MoVS4 (P2/m) was studied in r2SCAN+D3(BJ) (remark: without LO-TO splitting), where its highest phonon wavenumber at q = 0 (without LO–TO splitting) equals 442 cm-1. the lanthanum aluminum carbide LaAl3C3 (P63/mmc) was studied in PET-MAD-S 1.6 (machine-learned potential) (remark: without LO-TO splitting), where its highest phonon wavenumber at q = 0 (without LO–TO splitting) equals 772 cm-1. YAu5 intermetallic (F-43m) was studied in MACE-MPA-0 (machine-learned potential) (remark: without LO-TO splitting), where its highest phonon wavenumber at q = 0 (without LO–TO splitting) equals 208 cm-1. pyrite-type cadmium peroxide (-2.4% equibiaxial strain in (110)) was studied in DFT (r2SCAN) (remark: without LO-TO splitting), where its highest phonon wavenumber at q = 0 (without LO–TO splitting) equals 885 cm-1. MoSi2-type Au2Al was studied in SOGGA (remark: without LO-TO splitting), where its highest phonon wavenumber at q = 0 (without LO–TO splitting) equals 211 cm-1. GeCu2O4 (C2/c) (-1.2% strain applied along the [100] axis) was studied in DFT (PBEsol) (remark: without LO-TO splitting), where its highest phonon wavenumber at q = 0 (without LO–TO splitting) equals 735 cm-1. CaAu2Ag2 intermetallic (I4/mmm) was studied in DFT (PBEsol) (remark: without LO-TO splitting), where its highest phonon wavenumber at q = 0 (without LO–TO splitting) equals 163 cm-1. the lithium zirconium selenide LiZrSe2 (P-3m1) (-0.75% strain applied along the [0001] axis) was studied in MACE-MPA-0 (machine-learned potential) (remark: without LO-TO splitting), where its highest phonon wavenumber at q = 0 (without LO–TO splitting) equals 311 cm-1.